Computed values

Formula	Case	Method	Remark	Result
Si(100)-2×1 saturated with one OH and one H per dimer (OH groups aligned on one side of the row)	band of the bend of SiH bonded to three Si (2 modes per cell) at the reacting site before the step O-H* + O-HfCl3* → (O)2HfCl2* + HCl (earlier: HfCl4 binds at O-H and loses Cl as HCl), 1.2 nm² supercell	r2SCAN+rVV10	-	ω_harm (intensity-weighted mean) 612 1/cm; harmonic freq. (deuterated, H → D) 456 1/cm
amorphous InGaZnO₄ with 6.9 OH/nm²	band of the rock of CH3 bonded to Si (the highest in wavenumber of 3 such; 2 modes per cell) at the reacting site before the step O-H* + O-SiMe2(NMe2)* → (O)2SiMe2* + HNMe2 (earlier: SiMe2(NMe2)2 binds at O-H and loses NMe2 as HNMe2), 1.2 nm² supercell	rev-vdW-DF2	such values missed their lab check in r2SCAN+rVV10; one small patch, and a learned potential made the glass	ω_harm (intensity-weighted mean) 829 1/cm
hydroxylated α-cristobalite SiO₂(101) (single silanols, 4.9 OH/nm²)	band of the S-H stretch of SH bonded to Hf (one mode per cell) at the reacting site after the step O-HfI3* + H2S → O-HfI2(SH)* + HI (earlier: HfI4 binds at O-H and loses I as HI), 1.6 nm² supercell	PBEsol	such values missed their lab check in r2SCAN+rVV10; the product may have lower forms	harm. freq. 2564 1/cm
β-Si₃N₄(0001) with NH₂ and NH coverages of 6.0 and 6.0 nm⁻²	band of the rock of CH3 bonded to C (mixed with the rock of CH2 bonded to C and N; the lower in wavenumber of 2 such; 2 modes per cell) at the reacting site after the step N-H* + Hf(NEtMe)4 → N-Hf(NEtMe)3* + HNEtMe, 1.5 nm² supercell	PBEsol	such values missed their lab check in r2SCAN+rVV10; the product may have lower forms	ω_harm (intensity-weighted mean) 759 1/cm